DFT results

crystal; case; functional; remark; energy of the activated complex relative to the reactant in the gas phase [eV]; ΔEa,app (covered − clean), with gas-phase reference states [eV]
the reaction MoOCl3* → MoOCl2* + Cl* on Mo(110) precovered with 8.0 Cl per nm²; 1.12 nm² cell; optB88-vdW//rev-vdW-DF2; "the same calculation in rev-vdW-DF2 missed its lab check on clean surfaces' barriers; the barrier may be too high, as the path starts above the reactants' lowest state"; 0.05; 5.15